Simulation summary

crystal; symmetry; system; theory; remark; result
InSb; -; (100) film, about 12 Å thick; PBEsol; -; work function φ 4.4 eV
TiHf2C3; Immm, No. 71; nitrogen substituting for carbon (site 1 of 2), with 6.67% nitrogen; WC; -; mean density of states in a window of roughly ±0.4 eV centred on EF 0.159 states/eV per atom
MgZnO2; P3m1; Li substituting for Zn, under +0.8% of biaxial strain in the (0001) plane, 1 in 9; PBE; -; "a 3.326 Å; unit-cell parameter c 5.133 Å; average of the 4 shortest interatomic distances from the doping site 2.032 Å; change in average atomic volume -0.595 %"
Sn3SeS5; R3, No. 146; 2D form, N = 2 layers; PBE+D3(BJ); -; cleavage energy Ecl 0.3 J/m^2
LuYCl6; C2, No. 5; -; PBE+D3(BJ); -; static dielectric constant 6
(11-20) Cd3S2Se surface; P3m1, No. 156; 8.5 Å thin film; PBE; -; surface formation energy 0.3 J/m^2
(11-20) B4N2AsP surface; R3m, No. 160; 4.5 Å thin film; PBE; -; mean density of states in a window of roughly ±0.2 eV centred on EF 0.154 states/eV per atom
Ru2NbTi; Fm-3m, No. 225; neutral titanium-on-ruthenium antisite defect, 32-atom cell, μi = μi(pure element); PET-MAD-S 1.6 (machine-learned potential); -; formation energy 0.4 eV
(110) chalcopyrite CuBS2 surface; -; 3.5 Å thin film; PET-MAD-S 1.6 (machine-learned potential); -; surface formation energy 0.3 J/m^2
Cu6GaSn; P-6m2; -; PBEsol; -; mean density of states in a window of roughly ±0.4 eV centred on EF 0.281 states/eV per atom
(100) Re2SiGe surface; P2_1, No. 4; 4.8 Å thin film; PBE; -; work function φ 4.8 eV
(110) Pb2SSe surface; P4/mmm, No. 123; 9.0 Å thin film; LDA; -; VBM depth below vacuum 4.6 eV
AuTe2I; Pmma, No. 51; -; PBEsol; -; formation enthalpy -0.2 eV per atom
Zn2MgSeTe2; Cm, No. 8; chlorine substituting for selenium (next to 1 Mg and 3 Zn), with 16.7% chlorine; PBEsol; -; "calculated max. energy gap near EF 0.970 eV; calculated HOMO-LUMO gap 0.000 eV"
Zn2CuNi; Pmmm, No. 47; cobalt substituting for copper, 25% Co doping, -2.4% biaxial strain in the (010) plane ({001} in the parent tetragonal cell); PBE; doubtful: the average over energy may be far from the value at the Fermi level itself, and can even change the other way; mean density of states in a window of roughly ±0.4 eV centred on EF 0.426 states/eV per atom
(100) Zn2CaGe2 surface; P4/nmm, No. 129; 6.3 Å thin film; PBE+D3(BJ); -; calculated band-gap energy 0.0 eV
(0001) 4H-silver surface; P6_3/mmc, No. 194; 16.9 Å thin film; PBEsol; -; mean density of states in a window of roughly ±0.2 eV centred on EF 0.281 states/eV per atom
(111) antifluorite potassium sulfide surface; -; 16.6 Å thin film; vdW-DF-cx; doubtful; calculated band-gap energy 2.6 eV
lithium vanadium oxyfluoride (Li2VO2F); -; (100) surface slab, ~9 Å thick, indexed on the ordered crystal's axes, outermost V replaced by Ni; LDA; -; work function φ 4.1 eV
(11-20) In2TlP3 surface; P3m1, No. 156; 6.3 Å thin film; HSEsol; -; VBM depth below vacuum 5.5 eV
hexagonal rhenium diboride; -; selenium substituting for boron, 1 of 16 replaced; PBE; -; mean density of states in a window of roughly ±0.4 eV centred on EF 0.163 states/eV per atom
InBNSb; R3m, No. 160; oxygen substituting for nitrogen, 1 of 7 replaced; r2SCAN; -; mean density of states in a window of roughly ±0.4 eV centred on EF 0.131 states/eV per atom
(11-20) AlGa2As3 surface; P3m1, No. 156; 10.1 Å thin film; PBE+D3(BJ); -; conduction band minimum below the vacuum level 4.3 eV
Sb2SeTe2; R3m, No. 160; 2D form, N = 2 layers; PBE+D3(BJ); -; effective mass of electrons 0.10 m_e
AuLiI4; P2_1/c, No. 14; neutral vacancy on the iodine sublattice (2-fold site), 24-site supercell; PBE+D3(BJ); -; "average displacement of first-nearest-neighbor atoms away from the defect site 0.195 Å; displacement d_max of the most displaced host atom 0.317 Å"
PdTiZr2Si4; Pm, No. 6; germanium substituting for silicon (next to 2 Pd, 5 Si, 2 Ti and 3 Zr), with 25% germanium; r2SCAN; -; mean density of states in a window of roughly ±0.4 eV centred on EF 0.407 states/eV per atom
ScYSi2O7; C2, No. 5; -; MACE-MPA-0 (machine-learned potential); -; cell volume per atom 13 Å3/atom
Si4GeC3; P-43m, No. 215; -; RPBE; doubtful: it includes the strain energy of another functional's geometry; E_mix (ref. SiC and SiGe, both F-43m) 405.2 meV per atom
NiCoRu2; Pmmm, No. 47; -; MACE-MPA-0 (machine-learned potential); without LO-TO splitting; highest optical phonon frequency at Γ 214 cm^-1
(010) SiGe3 surface; Imm2, No. 44; 13.1 Å thick hydrogen-passivated film; PBEsol; -; VBM depth below vacuum 4.3 eV
FeMnKAs2; Cmme, No. 67; -; PBEsol; -; cell volume per atom 19 Å3/atom
BiSb3S3Te3; Cm, No. 8; -; rev-vdW-DF2; -; calculated smallest direct gap 0.172 eV